First-principles data

[r2SCAN meta-GGA] O6Pb2SbTm (#15): formation energy = -2.1 eV per atom
[r2SCAN+rVV10] Cs4Ge2ICl7 (Cm): magnetic moment = 0.0 μB per atom
[r2SCAN+rVV10] Al2ILa2 (#187): density = 5.18 g/cm³, energy above competing phases = 6 meV/atom, cohesive energy = 4.41 eV/atom, states at Fermi level = 0.46 per eV per atom
[r2SCAN+rVV10] LiMg2SbTe (#156): density = 4.05 g/cm³, energy above competing phases = 55 meV/atom, cohesive energy = 2.88 eV/atom
[r2SCAN meta-GGA] ScTcB2 (Pnma): volume = 11 Å³ per atom
[r2SCAN meta-GGA] H2LiPt (#47): magnetic moment = 0.0 μB per atom
[r2SCAN+rVV10] RbTlMg3Te4 (P2): magnetic moment = 0.0 μB per atom
[r2SCAN, of the electrons alone] LiBe3AlS5 (P1): refractive index = 2.153, birefringence = 0.013